V_O in amorphous In-Ga-Zn-O (In:Ga:Zn = 5:1:6 at. ratio), 162-atom sample no. 4 / HISS + transition-state theory with r2SCAN prefactors (remark: a learned potential made the glass; not checked against measurements) / log10 of the defect diffusivity in cm²/s, charge +2, 100 °C: -18.8 / log10 of the defect diffusivity in cm²/s, charge +2, 200 °C: -15.2 / log10 of the defect diffusivity in cm²/s, charge +2, 300 °C: -12.8 / log10 of the defect diffusivity in cm²/s, charge +2, 400 °C: -11.2
the Σ3 (552)/(112)[1-10] asymmetric tilt grain boundary in fcc Rh / r2SCAN / d_min(Rh-Rh): 2.57 Å
CrB-type ZrAl, r2SCAN structure, axes a < c < b / HSE06 + Boltzmann transport with a constant mean free path (remark: the same calculation in r2SCAN missed its lab check; so anisotropic that a polycrystal's value can lie far from the mean) / apparent carrier density 1/(e·abs(⟨R_H⟩)) at 295 K: 1.26 ×10²² cm⁻³ / μ_H/λ at 295 K (mean free path λ in nm): 3.74 cm²/Vs
the gas-phase reaction Te(NEt2)2 → Te(NEt2) + NEt2 / a collision-limit estimate on PBE0-D3(BJ) (remark: not checked against measurements) / log₁₀ of the upper-bound high-pressure-limit rate coefficient in s⁻¹ at 200 °C: 3.1 / log₁₀ of the upper-bound high-pressure-limit rate coefficient in s⁻¹ at 300 °C: 6.1 / log₁₀ of the upper-bound high-pressure-limit rate coefficient in s⁻¹ at 400 °C: 8.1
OH-terminated amorphous HfO2 (6.7 OH nm⁻²), reaction O-[C3H9Si]* + Hf(NMe2)4 → O-Hf(NMe2)3* + [C3H9Si]NMe2 (Hf(NMe2)4 = tetrakis(dimethylamido)hafnium) at a full inhibitor layer of methoxytrimethylsilane (bound by SiMe3(OMe) + H* → SiC3H9* + CH4O; 2.5 per nm²), less one molecule per cell,, 1.19 nm² cell, gas at 10 Pa / transition-state theory on rev-vdW-DF2//r2SCAN+rVV10 (remark: not checked against measurements; one patch of a glass that a learned potential made; with estimated vibrations) / log10 of the net rate per site in s⁻¹ at 150 °C, ignoring competing reactions: -17.1 / log10 of the net rate per site in s⁻¹ at 250 °C, ignoring competing reactions: -15.3 / log10 of the net rate per site in s⁻¹ at 350 °C, ignoring competing reactions: -14.1
reaction WCl3(g) + e⁻ → WCl2⁻(g) + Cl(g) / ωB97M-V//ωB97X-D3(BJ) (remark: not checked against measurements; a ground state's spin is unsure) / thermochemical threshold at 0 K: 2.31 eV
amorphous SiO2 surface with 4.1 OH groups per nm², band of the O-H stretch of hydrogen-bonded OH bonded to Si (the higher in wavenumber of 2 such; one mode per cell) at the reacting site before the step O-SiHCl2* + H2O → O-SiHCl(OH)* + HCl (earlier: SiHCl3 binds at O-H and loses Cl as HCl), 1.5 nm² cell / rev-vdW-DF2 (remark: not checked against measurements; one small patch, and a learned potential made the glass) / IR intensity per cell with the field normal to the surface: 17 km/mol
reaction CH4* → CH3* + H* on Al/Ni-terminated NiAl(110) precovered with 5.3 CH3 per nm², 0.94 nm² cell / harmonic transition-state theory on rev-vdW-DF2 (remark: this method missed its lab check on clean surfaces' barriers) / log10 k_f(200 °C) in s⁻¹: -3.5 / log10 k_f(300 °C) in s⁻¹: -1.0 / log10 k_f(400 °C) in s⁻¹: 0.7 / common logarithm of the rate constant of the back reaction in s⁻¹ per site, at 300 °C and unit coverages: 5.5 / log10 of the reactive uptake coefficient at 300 °C, excluding site blocking by the layer: -12.3
hafnon (HfSiO4), Al-on-Si substitution, charge +1, spin 1, about C2 symmetry, nucleus: O with 1 Si at 1.63 Å and 2 Hf at 2.11 to 2.32 Å, 2.79 Å from the atom with the most spin, mean of 2 alike / HSE06 (remark: a lower, rearranged state exists) / a_iso(¹⁷O): -2.58 MHz / b(¹⁷O) in A∥ = a + 2b: -3.13 MHz / ¹⁷O quadrupole coupling constant: 2.99 MHz / η: 0.85 / Voronoi spin population of the atom: 0.033 electrons / s-orbital spin population in the atom's PAW sphere: 0.001 electrons
CH3Br adsorbed on Al-terminated Al3Ti(110) / optB88-vdW//rev-vdW-DF2 (remark: the same calculation in rev-vdW-DF2 missed its lab check on binding energies) / adsorption free energy in the harmonic approximation at 200 °C and 10 Pa: 0.65 eV / adsorption free energy in the harmonic approximation at 300 °C and 10 Pa: 0.86 eV / adsorption free energy in the harmonic approximation at 400 °C and 10 Pa: 1.06 eV
CH3C(ads) → CH3(ads) + C(ads) on Ir(111) / r2SCAN+rVV10//rev-vdW-DF2 (remark: not checked against measurements) / ΔE_rxn (species adsorbed separately): 0.88 eV
reaction Ru(EtCp)* + O* → Ru* + cyclo[C(CH2CH3)CHCH(O)CHCH]* on Ru(10-11) / rev-vdW-DF2 (remark: this method puts whole depositions too far uphill) / ΔE_rxn (species adsorbed separately): 1.10 eV